Calculated properties

Task: estimate the DFT (r2SCAN) result for Hf₂Cu₂Sn [No. 65].
Answer: orbital-resolved DOS at EF for Hf 5d (eV⁻¹ per Hf atom) 1.26, orbital-resolved DOS at EF for Cu 3d (eV⁻¹ per Cu atom) 0.21, orbital-resolved DOS at EF for Sn 5s (eV⁻¹ per Sn atom) 0.028 and orbital-resolved DOS at EF for Sn 5p (eV⁻¹ per Sn atom) 0.25

Task: estimate the DFT (r2SCAN) result for EuPtIn₄ [No. 63].
Answer: orbital-resolved DOS at EF for Eu 5d (eV⁻¹ per Eu atom) 0.34, orbital-resolved DOS at EF for Eu 4f (eV⁻¹ per Eu atom) 0.50, orbital-resolved DOS at EF for Pt 5d (eV⁻¹ per Pt atom) 0.17, orbital-resolved DOS at EF for In 5s (eV⁻¹ per In atom) 0.059 and orbital-resolved DOS at EF for In 5p (eV⁻¹ per In atom) 0.25